Computed values

We ran r²SCAN on MoLuO3 (P6_322) and found that its ρ is 8.19 g cm⁻³, its decomposition energy ΔEd (compound minus competing phases) is 179 meV atom⁻¹ and its cohesion energy is 6.42 eV per atom. We ran r²SCAN on Mn2NiAs2 (P-4m2) and found that its K0 is 93 GPa. When Nb2HgSrO7 (Imma) is calculated with G0W0 with the Bethe-Salpeter equation (from r2SCAN) (remark: estimated for the indirect exciton, with the direct one at 3.58 eV), the theoretical optical bandgap at the G0W0/BSE level is 3.46 eV. When MoVTi2Te5 (C2/m) is calculated with r2SCAN+rVV10, the ρ is 6.82 g cm⁻³, the decomposition energy ΔEd (compound minus competing phases) is 99 meV atom⁻¹, the cohesion energy is 4.29 eV per atom and the DOS at the Fermi level is 0.13 per eV per atom. We ran r2SCAN+DMFT at 600 K with a fixed double counting, paramagnetic on In2V4NbSc (P4/mmm) (double counting: fixed, bands: r2scan, kelvin: 600) and found that its band gap of the paramagnetic state from DMFT is 0.0 eV. We ran r2SCAN+rVV10 on NiScAlS4 (P2/m) and found that its theoretical band gap is 0.0 eV. When Fe2ZnS4 (I-4) is calculated with r²SCAN, the volume per atom is 21 Å^3/atom. When Ti7Ge (P-6m2) is calculated with r²SCAN (remark: the magnetic order is undecided), the maximum atomic magnetic moment μ_max is 0.76 μ_B, the net magnetization is 0.06 T, the magnitude of the spin polarization at the Fermi level is 7 % and the energy gain of the FM state over the most stable alternative spin configuration is 0.0 meV per magnetic atom.